Simulation summary

SnCdK<sub>2</sub>S<sub>4</sub> [I-42m] / DFT-r2SCAN / electron effective mass 0.34 mₑ
Ca<sub>2</sub>NaNSe [P4/mmm] / DFT-PBEsol (remark: doubtful: it relaxed to a cell whose proportions differ from the given one's by over 8%) / average volume per atom 20.3 Å³/atom
Zr<sub>2</sub>Hf<sub>3</sub>CN<sub>4</sub> [I4/mmm] / HSE12s / density of electronic states g(E) within roughly 0.2 eV on either side of the Fermi level 0.236 states/eV per atom
Ga<sub>4</sub>BAs<sub>4</sub>Sb [R3m] / PET-OMat-S (machine-learned potential) / second-order elastic constant C<sub>44</sub> 32.95 GPa / Poisson's ratio (Voigt–Reuss–Hill average) 0.261 / empirically estimated Vickers hardness 5.208 GPa / polycrystalline longitudinal sound velocity 4.553 km/s / polycrystalline transverse sound velocity 2.589 km/s / Θ<sub>D</sub> (elastic) 301.5 K
WMo<sub>3</sub>Zr<sub>2</sub>O<sub>16</sub> [P1] / DFT-r2SCAN / ΔH<sub>f</sub> -2.61 eV per atom
(100) Sn<sub>6</sub>Au<sub>2</sub>Pd surface [C2/m], 20.2 Å film / HSE12s / E<sub>vac</sub> − E<sub>F</sub> 4.39 eV
Hg<sub>2</sub>CdS<sub>3</sub> [Imm2] / Stillinger-Weber (force field) (remark: without LO-TO splitting) / top zone-centre optical mode 362 cm^-1
fluorite AmO<sub>2</sub>, P substituting for O, 1 in 16 / vdW-DF-cx+U (remark: doubtful) / density of electronic states g(E) within roughly 0.4 eV on either side of the Fermi level 0.662 states/eV per atom / spin polarisation in the vicinity of the Fermi level 48.74 %
AgNi<sub>3</sub>La<sub>2</sub>Si<sub>4</sub> [P-4m2] / HSE03 / density of electronic states g(E) within roughly 0.4 eV on either side of the Fermi level 0.406 states/eV per atom
Pd<sub>3</sub>V [Pm-3m], Pb substituting for vanadium, 25% Pb / DFT-r2SCAN (remark: not the ground state) / density of electronic states g(E) within roughly 0.4 eV on either side of the Fermi level 0.778 states/eV per atom / spin polarisation in the vicinity of the Fermi level 52.20 % / total magnetic moment per cell 4.714 Bohr magnetons / maximum spin magnetic moment on a single atom 1.789 Bohr magnetons
MnPdNi [P-6m2] / DFT-PBEsol / total magnetic moment per atom 1.48 μB/atom
rhombohedral Al<sub>4</sub>C<sub>3</sub>, W substituting for Al (4-fold site), 1 in 28 / r2SCAN+D3(BJ) / total magnetic moment per cell 1 Bohr magnetons / maximum spin magnetic moment on a single atom 0.450 Bohr magnetons
AlTi<sub>2</sub> [I4/mmm], Zn substituting for Al, 1 in 9 / DFT-r2SCAN / density of electronic states g(E) within roughly 0.4 eV on either side of the Fermi level 0.737 states/eV per atom
Pb2CdSe3 [P-3m1], (10-10) surface, 14.6 Å film / DFT-HSE06 / calculated minimum direct band gap 1.475 eV
(100) HgBa<sub>2</sub>Sb<sub>2</sub> surface [Cmc2<sub>1</sub>], 7.3 Å film / DFT-HSE06 / surface energy σ 0.52 J/m²
In<sub>2</sub>GeSTe<sub>2</sub> [I4mm] / DFT-HSE06 / density of electronic states g(E) within roughly 0.2 eV on either side of the Fermi level 0.406 states/eV per atom
K2PbHfSe4 [P2/m], Y substituting for Hf, 1 in 4 / DFT-HSE06 / calculated max. energy gap near E<sub>F</sub> 1.486 eV / calculated energy gap between occupied and unoccupied states 0.000 eV
ordered HfS<sub>1.5</sub>Se<sub>0.5</sub>, neutral S vacancy (site 3 of 6) in a sheet, 36-atom cell, from the pure elements / DFT-r2SCAN (remark: doubtful) / formation energy 4.15 eV
InIr<sub>4</sub>Sr<sub>2</sub>Sb<sub>3</sub> [P-4m2], neutral Ir vacancy (site 3 of 3), 40-atom cell / DFT-PBEsol / density of electronic states g(E) within roughly 0.4 eV on either side of the Fermi level 0.557 states/eV per atom
CdGeBr<sub>4</sub> [C2/m] / GLLB-SC / electron effective mass 0.49 mₑ
Ga<sub>3</sub>Rh<sub>2</sub>Sr<sub>2</sub> [C2/m], Ir substituting for Rh, 1 in 8 / DFT-HSE06 (remark: doubtful: the cells may differ in a second way, such as a distortion that only some of them made, so their differences needn't come from the stated change) / density of electronic states g(E) within roughly 0.4 eV on either side of the Fermi level 0.318 states/eV per atom
Nb2W [I4/mmm], (001) surface, 9.7 Å film / DFT-HSE06 / calculated band gap 0.00 eV
PdRh<sub>2</sub>Y<sub>5</sub> [Fmmm], neutral Rh interstitial, 32-atom cell / DFT-PBEsol (remark: doubtful: it relaxed to a cell whose proportions differ from the given one's by over 8%) / density of electronic states g(E) within roughly 0.4 eV on either side of the Fermi level 0.806 states/eV per atom
Ni2AgCuAl6 [P3m1], neutral Al-on-Ni antisite (site 1 of 2), 40-atom cell, from the pure elements / DFT-r2SCAN (remark: doubtful) / formation energy 2.61 eV
LiLa2FeO6 [R-3], Au substituting for Li, 1 in 4 / DFT-PBEsol (remark: not the ground state) / calculated energy gap between occupied and unoccupied states 0.000 eV
(110) Au<sub>5</sub>Ta surface [P4/mmm], 6.2 Å film / DFT (LDA) / calculated band gap 0.00 eV
In<sub>2</sub>Ag<sub>3</sub>Au<sub>2</sub> [C2/m] / PET-MAD-S 1.6 (machine-learned potential) (remark: without LO-TO splitting) / top zone-centre optical mode 149 cm^-1
TiNb2Ru3 [P4/mmm], (101) surface, 11.6 Å film / OFR2 / calculated band gap 0.00 eV
V<sub>2</sub>Zn<sub>2</sub>MgO<sub>8</sub> [C2/m] / DFT-r2SCAN / hole conductivity effective mass (directional harmonic mean) 1.469 mₑ / Voigt–Reuss–Hill shear modulus 58.27 GPa / Young's modulus (Voigt–Reuss–Hill average) 152.5 GPa / Mg<sub>3</sub>V<sub>2</sub>O<sub>8</sub>–Zn<sub>3</sub>V<sub>2</sub>O<sub>8</sub> mixing energy (R-3m endmembers as reference) -1.605 meV per atom / Poisson's ratio (Voigt–Reuss–Hill average) 0.308 / polycrystalline longitudinal sound velocity 6.862 km/s
Ir<sub>2</sub>TiCaGe [I-4m2], neutral Ti vacancy, 25-atom cell, from the pure elements / optB88-vdW (remark: doubtful: it includes the strain energy of another functional's geometry) / formation energy 2.40 eV
(010) AlGa<sub>3</sub>As<sub>2</sub>Sb<sub>2</sub> surface [Cm], 4.2 Å film / DFT-HSE06 / EA 3.49 eV
Fe2NiB [Pnma], (100) surface, 7.9 Å film / PET-OMat-S (machine-learned potential) / surface energy σ 3.00 J/m²